Simulation summary

* 4H-SiC, S_C-F_i complex, 4H polytype, charge 0, spin 1/2, on the hexagonal site of C, about Cs symmetry, nucleus: Si with 4 C at 1.88 to 1.92 Å, 5.79 Å from the atom with the most spin: DD-PBE0 on HSE06 geometries (remark: probably depends on the cell's size; a mean over unlike nuclei or directions) Voronoi spin population of the atom 0.010 electrons
* monoclinic HfO2 (P21/c), N_O-Ta_Hf complex, charge -1, spin 1/2, on the O site with 4 Hf at a mean 2.20 Å, about C1 symmetry, nucleus: Hf with 6 O at 2.06 to 2.26 Å and 1 N at 2.11 Å, 3.48 Å from the atom with the most spin: hybrid DFT (HSE06) Voronoi spin population of the atom 0.010 electrons, Ns↑ − Ns↓ in the atom's PAW sphere 0.001 electrons, atomic d spin population ρd (PAW sphere) 0.009 electrons